| Compound | System | Method | Remark | Lower end of the estimated range of log10 of the oxidised Mo versus SiO2 uptake-rate ratio at 250 °C | Lower end of the estimated range of log10 of the oxidised Mo versus SiO2 uptake-rate ratio at 400 °C | Lower end of the estimated range of log10 of the oxidised Mo versus SiO2 uptake-rate ratio at 550 °C | Upper limit of the common logarithm of the ratio of the uptake rate on oxidized molybdenum to that on SiO2 at 250 °C | Upper limit of the common logarithm of the ratio of the uptake rate on oxidized molybdenum to that on SiO2 at 400 °C | Upper limit of the common logarithm of the ratio of the uptake rate on oxidized molybdenum to that on SiO2 at 550 °C |
|---|---|---|---|---|---|---|---|---|---|
| model Mo native-oxide surface (amorphous MoO3, 4.1 OH sites/nm²) with respect to amorphous SiO2 (4.1 OH sites/nm²) | initial uptake of MoCl5 after the inhibitor 3-hexyne (100 Pa; a full layer wherever it stays), precursor pressure at the surface 10 Pa | transition-state theory on optB88-vdW//r2SCAN+rVV10 (no better than guessing on published processes) | r2SCAN+rVV10 missed its lab check on sticking probabilities; first steps on ideal surfaces, not a film's selectivity; one patch of a glass that a learned potential made; the limits are for a further step that takes 1 s or no time; the slab has a lower form; this approach missed its lab check on selectivity; uptake on SiO2 may be too low; uptake on oxidised Mo is rough | -1.5 | -1.6 | -1.4 | 0.0 | 0.4 | 0.7 |